Simulation summary

At the r2SCAN+U level, InUBr6 (R-3) shows a magnitude of the Br quadrupole coupling constant of 105 MHz and a frequency of the uppermost Br NQR line of 53.8 MHz. At the r²SCAN level, Ge1 O1 Se1 (I212121, no. 24) shows a magnitude of the O quadrupole coupling constant of 7.70 MHz, a frequency of the uppermost O NQR line of 2.22 MHz, a Se-site Vzz of -44.6 ×10²¹ V/m² and an EFG asymmetry parameter η at the Se site of 0.47. According to r²SCAN, MgNi6In8 (R-3) has a magnitude of the Ni quadrupole coupling constant of 2.32 MHz and a frequency of the uppermost Ni NQR line of 1.28 MHz. According to r2SCAN+rVV10, Br4 Cd1 In1 Tl1 (P21/m, no. 11) has a magnitude of the In quadrupole coupling constant of 36.1 MHz and a frequency of the uppermost In NQR line of 5.66 MHz. According to r²SCAN, Ac1 Be1 F6 K1 (P21/m, no. 11) has a magnitude of the Be quadrupole coupling constant of 0.049 MHz, a frequency of the uppermost Be NQR line of 0.028 MHz, an Ac-site Vzz of -25.1 ×10²¹ V/m² and an EFG asymmetry parameter η at the Ac site of 0.21. At the r²SCAN level, Cu1 Mn1 Pt6 (Fm-3m, no. 225) shows a magnitude of the Cu quadrupole coupling constant of 0.848 MHz and a frequency of the uppermost Cu NQR line of 0.424 MHz. According to r²SCAN, MgZr2Cu (P4mm) has a magnitude of the Cu quadrupole coupling constant of 6.50 MHz and a frequency of the uppermost Cu NQR line of 3.25 MHz. At the r2SCAN+rVV10 level, In1 Te2 Ti1 (R3m, no. 160) shows a magnitude of the Ti quadrupole coupling constant of 11.4 MHz and a frequency of the uppermost Ti NQR line of 2.45 MHz. According to r²SCAN, As2 Cu2 Zr1 (P-3m1, no. 164) has a magnitude of the Cu quadrupole coupling constant of 2.68 MHz, a frequency of the uppermost Cu NQR line of 1.34 MHz, an As-site Vzz of 1.34 ×10²¹ V/m², an EFG asymmetry parameter η at the As site of 0.00, a magnitude of the As quadrupole coupling constant of 10.0 MHz and a frequency of the uppermost As NQR line of 5.02 MHz. At the r²SCAN level, Nb1 Ti1 W1 Zn1 (P4mm, no. 99) shows a magnitude of the Nb quadrupole coupling constant of 32.8 MHz, a frequency of the uppermost Nb NQR line of 5.46 MHz, a W-site Vzz of 11.4 ×10²¹ V/m², an EFG asymmetry parameter η at the W site of 0.00, a Zn-site Vzz of -2.24 ×10²¹ V/m² and an EFG asymmetry parameter η at the Zn site of 0.00. According to r2SCAN+rVV10, Sr2Pd4InBi3 (P-4m2) has a magnitude of the In quadrupole coupling constant of 112 MHz and a frequency of the uppermost In NQR line of 18.7 MHz. At the r²SCAN level, Zr3Cu2Al (P4/mmm) shows a magnitude of the Al quadrupole coupling constant of 8.65 MHz and a frequency of the uppermost Al NQR line of 2.60 MHz. According to r2SCAN+rVV10, orthorhombic CaCl2 (Pnnm, no. 58) has a magnitude of the Cl quadrupole coupling constant of 8.89 MHz and a frequency of the uppermost Cl NQR line of 4.57 MHz. According to r²SCAN, Cu1 Ga1 Zr1 (P63/mmc, no. 194) has a magnitude of the Cu quadrupole coupling constant of 13.9 MHz, a frequency of the uppermost Cu NQR line of 6.95 MHz, a Ga-site Vzz of 8.86 ×10²¹ V/m², an EFG asymmetry parameter η at the Ga site of 0.00, a magnitude of the Ga quadrupole coupling constant of 36.6 MHz and a frequency of the uppermost Ga NQR line of 18.3 MHz. According to r²SCAN, Ba1 Ga1 Ge1 Zn2 (I4mm, no. 107) has a magnitude of the Zn quadrupole coupling constant of 8.81 MHz, a frequency of the uppermost Zn NQR line of 2.64 MHz, a Ga-site Vzz of 2.04 ×10²¹ V/m², an EFG asymmetry parameter η at the Ga site of 0.00, a magnitude of the Ga quadrupole coupling constant of 8.43 MHz and a frequency of the uppermost Ga NQR line of 4.21 MHz. According to r²SCAN, Al11 Co1 La1 (C2/m, no. 12) has a magnitude of the Co quadrupole coupling constant of 11.4 MHz and a frequency of the uppermost Co NQR line of 2.29 MHz. At the r²SCAN level, La4 Pd1 Ru2 (Fdd2, no. 43) shows a magnitude of the Pd quadrupole coupling constant of 104 MHz and a frequency of the uppermost Pd NQR line of 28.8 MHz. At the r²SCAN level, Ag1 Cl6 Sc1 Zn1 (P-31c, no. 163) shows a magnitude of the Cl quadrupole coupling constant of 16.8 MHz and a frequency of the uppermost Cl NQR line of 8.58 MHz. At the r²SCAN level, Mg2Ni2Ga3 (C2/m) shows a magnitude of the Ni quadrupole coupling constant of 12.8 MHz and a frequency of the uppermost Ni NQR line of 6.49 MHz. At the r²SCAN level, Cu1 P1 Zr1 (I4/mmm, no. 139) shows a magnitude of the Cu quadrupole coupling constant of 16.2 MHz, a frequency of the uppermost Cu NQR line of 8.18 MHz, a P-site Vzz of 2.41 ×10²¹ V/m² and an EFG asymmetry parameter η at the P site of 0.00. At the r²SCAN level, O9 Rb1 S2 V1 (P212121, no. 19) shows a magnitude of the V quadrupole coupling constant of 3.50 MHz and a frequency of the uppermost V NQR line of 0.678 MHz. According to r²SCAN, In2 Mg15 Sr2 (R-3m, no. 166) has a magnitude of the In quadrupole coupling constant of 49.2 MHz and a frequency of the uppermost In NQR line of 8.19 MHz. At the r²SCAN level, Au6 Ga1 Zn1 (P-1, no. 2) shows a magnitude of the Ga quadrupole coupling constant of 38.1 MHz and a frequency of the uppermost Ga NQR line of 19.1 MHz. At the r2SCAN+U level, Ba1 Ni1 O5 Tb2 (Immm, no. 71) shows a magnitude of the Ni quadrupole coupling constant of 51.4 MHz and a frequency of the uppermost Ni NQR line of 25.7 MHz.